Calculated properties

GGA-PBE predicts that LuAu2In (Fm-3m) has a near-Fermi-level density of states (DOS, window half-width ≈ 0.4 eV) of 0.370 states/eV per atom.
GGA-PBEsol predicts that V_Pt^0 in Fe6CoPt (P4/mmm) (32-atom supercell) has a near-Fermi-level density of states (DOS, window half-width ≈ 0.4 eV) of 0.773 states/eV per atom, a spin polarization near EF of -29.41 %, a net spin magnetisation per cell of 71.42 μB and a maximum local spin moment of 2.742 μB.
PET-MAD-S 1.6 (machine-learned potential) predicts that the (110) surface of TiNbCN (P4/mmm) (8.8 Å film) has a surface energy σ of 1.35 J/m^2.
r2SCAN meta-GGA gives the (11-20) surface plane of ordered PbSe0.8Te0.2 (R-3m) (8.7 Å thick) a theoretical smallest direct gap of 1.329 eV.
PBE+D3(BJ) predicts that MnGaAlSe4 (R3m) has a V/N of 23.2 A^3/atom.
DFT-LDA predicts that the (100) surface plane of D023 HfAl3 (I4/mmm) (7.9 Å thick) has a work function of 4.48 eV.
SevenNet-l3i5 (machine-learned potential) gives PdNiSi2 (Pmm2) (remark: doubtful: it relaxed to a cell whose proportions differ from the given one's by over 8%; without LO-TO splitting) a highest phonon wavenumber at q = 0 (without LO–TO splitting) of 435 cm-1.
DFT-LDA gives the (11-20) surface plane of Li2GeWO6 (R-3) (10.1 Å thick) an electron affinity (EA) of 4.82 eV.
HSE06@PBE predicts that Ga2O3 (R-3) has a theoretical energy band gap of 4.03 eV. Measurements on Ga2O3 (monoclinic, C2/m) find a band gap of 4.9 eV.
GGA-PBEsol gives GaAlAsP (Pm) a highest phonon frequency at q = 0 for the cell used in the calculation of 414.8 cm-1 and a mixing enthalpy with respect to Pmn21 GaAlAs2 and Pmn21 GaAlP2 of 7.578 meV atom⁻¹.
PET-MAD-S 1.6+D3(BJ) (machine-learned potential) gives CsLaNF (R3m) a stiffness matrix element C44 of 18.45 GPa.
HSE06@PBE gives the (11-20) surface of Pb2SSe (R-3m) (8.6 Å film) an ionisation energy of 5.12 eV.